{"compound": "monoclinic KSbTeSe", "space_group": "P2₁/c, #14", "method": "vdW-DF-cx", "mass density [g/cc]": 4.62, "energy relative to the most stable decomposition products [meV atom⁻¹]": 38}
{"compound": "monoclinic Pd₂TiO₆ (101) surface", "space_group": "P2/m, #10", "method": "DFT (r2SCAN)", "remark": "may be polar", "γ_surf [J m⁻²]": 1.47}
{"compound": "orthorhombic BaTi₂O₄", "space_group": "Amm2, #38", "method": "r2SCAN+U", "largest atom-resolved magnetic moment [Bohr magnetons]": 0.62, "Js [T]": 0.00, "absolute spin polarisation at the Fermi level [%]": 0.00, "energy change from FM to the most stable non-FM ordering [meV per magnetic atom]": -18}
{"compound": "rhombohedral Li₃SrCuS₃", "space_group": "R3m, #160", "method": "DFT (r2SCAN)", "volume [A^3/atom]": 17.8}